DFT results

Calculations on boron trapped by the rhodium vacancy in RhSi (#62) with r2SCAN meta-GGA (remark: not checked against measurements) yield a common logarithm of the vacancy content per matrix atom that puts half of the B in B–vacancy complexes at 100 °C of -8.4, a common logarithm of the vacancy content per matrix atom that puts half of the B in B–vacancy complexes at 400 °C of -5.0 and a common logarithm of the vacancy content per matrix atom that puts half of the B in B–vacancy complexes at 800 °C of -3.3. Calculations on MoO2Cl2* dissociation to MoO2Cl* + Cl* on Cl/Mo(110) with an initial coverage of 5.3 Cl atoms/nm² (simulation cell of 1.12 nm² in the surface plane) with RPBE//rev-vdW-DF2 (remark: the layer rearranges into a higher form than its reference, and a lower one may exist; an adsorbed state may be short-lived; it may split as it lands) yield a reaction barrier measured from the adsorbed reactant of 0.20 eV. Calculations on a nearest-neighbor Si_Ga–N_O pair in InGaZnO4 (#10) (Ga and Zn ordered in rows, charge +1, spin 1/2, on the O site with 2 Ga and 2 Zn at a mean 2.03 Å, about C1 symmetry, nucleus: Si with 3 O at 1.64 to 1.69 Å and 1 N at 1.76 Å, part of the defect, 1.76 Å from the atom with the most spin) with r²SCAN on HSE06 geometries (remark: the isotropic part lacks core polarization) yield a ²⁹Si a_iso of 35.2 MHz and an A_dip(²⁹Si) (A∥ = A_iso + 2A_dip) of -0.38 MHz. With r²SCAN+rVV10, we obtain for rutile TiO2 with 2 Ga for Ti and 1 O vacancy in 8 formula units (lowest arrangement found, (110) film at 0% biaxial strain, space group Cm) (remark: not checked against measurements; for one orientation of the dopants) a normalized projection of the VBM onto O atoms of 0.98, a CBM Ti fraction of 0.88, a CBM Ga fraction of 0.06 and a CBM O fraction of 0.06.